First-principles data

monoclinic copper silver bismuth oxide CuAgBiO₃ in Pc, No. 7 by HSE06 => calculated energy gap 0.38 eV
Y4PdZn2Al, (10-10) film, about 7 Å thick ({211} on the underlying cubic axes), with Ga for the outermost Al by HSE06 => calculated energy gap 0.00 eV
tetragonal palladium telluride Pd₃Te in I-4, No. 82, (110)-oriented surface, 14.4 Å film by r2SCAN-L => calculated energy gap 0.00 eV [experimental value: bulk Pd3Te (phase not stated): band gap = 0 eV (a metal, no gap)]
cubic intermetallic RhPt₃ in Pm-3m, No. 221, (111)-oriented surface, 4.5 Å film by r²SCAN => calculated energy gap 0.00 eV
orthorhombic Mn₃Al₃SiGe₂ in Fmm2, No. 42 by HSE06 => calculated energy gap 1.91 eV
hexagonal potassium telluride KTe in P6₃/mmc, No. 194 by LDA => calculated energy gap 0.51 eV
orthorhombic PbClBr in Pnma, No. 62, (110)-oriented surface, 7.8 Å film by HSE06 => calculated energy gap 4.26 eV
MgPb2SnSe4 in C2/m, (010) surface, 8.3 Å film by HSE12 => calculated energy gap 1.96 eV
MgAl2B6 in P6/mmm, (10-10) surface, 13.6 Å film by MS-B86bl => calculated energy gap 0.00 eV
LaPdSb2, (100) film, about 9 Å thick, with As for the outermost Sb by r²SCAN => calculated energy gap 0.00 eV
monoclinic Sb₄P₂TeS₃ in Cm, No. 8 by LDA (remark: doubtful: the gap is so narrow that the bands may be crossed or inverted) => calculated energy gap 0.05 eV
Ga2AlP3 in F222 by OFR2 => calculated energy gap 0.00 eV
orthorhombic magnesium nickel oxide Mg₂NiO₄ in Cmmm, No. 65 by GW (G0W0 from HSE06) => calculated energy gap 3.92 eV
tetragonal intermetallic Hf₂ZrCo₃ in P4/mmm, No. 123 by r²SCAN => calculated energy gap 0.00 eV
orthorhombic CsCNSe in Pnma, No. 62, (100)-oriented surface, 8.1 Å film by HSEsol => calculated energy gap 4.63 eV
hexagonal zirconium niobium nitride ZrNb₃N₄ in P-6m2, No. 187, (11-20)-oriented surface, 6.0 Å film by HSE06 => calculated energy gap 0.00 eV
trigonal intermetallic Pd₂In₃ in P-3m1, No. 164 by HSE06 => calculated energy gap 0.00 eV
RhIn2 in P-62m, (10-10) surface, 19.2 Å film by HSE06 => calculated energy gap 0.00 eV
tetragonal intermetallic RhSn₂ in I4/mcm, No. 140 by HSE06 => calculated energy gap 0.00 eV [experimental value: band gap = 0 eV (C16, a metal, no gap)]
triclinic HfZrGe₂O₈ in P-1, No. 2 by GGA-PBEsol => calculated energy gap 2.59 eV
ScSbSe, (110) slab, about 11 Å thick (on the ordered crystal's own axes), with Y for the outermost Sc by HSE06 => calculated energy gap 0.00 eV
monoclinic Ge₄SeTeS₂ in Pm, No. 6 by r²SCAN => calculated energy gap 0.00 eV
Al2PAs in P-1 by LDA => calculated energy gap 0.00 eV
orthorhombic cesium potassium telluride CsKTe₃ in Cmc2₁, No. 36 by GGA-PBEsol => calculated energy gap 0.61 eV